formula  space group  case  functional  net moment [μB/atom]
MnFePt₆ intermetallic  P4/mmm  +1.6% biaxial strain in the (100) plane  SCAN  1.2
Ca2OsO4  Cmce  -  PBEsol  0.1
Fe₄Pd₂AlBi intermetallic  R3m  -  revPBE  1.4
Ba4VOs2O12  R-3m  -  PBE+U  0.0
Y₂FeAlO₆ (yttrium iron aluminum oxide)  Fm3̄m  at 20 GPa  PBE+U  0.5
FeCoB₂ (iron cobalt boride)  P2₁/m  -  PBE  0.3
ZrMnNi₂ intermetallic  Amm2  -  AM05  0.9
TiAl₃O₆ (titanium aluminum oxide)  R3  +2.25% biaxial strain in the (0001) plane  rev-vdW-DF2  0.1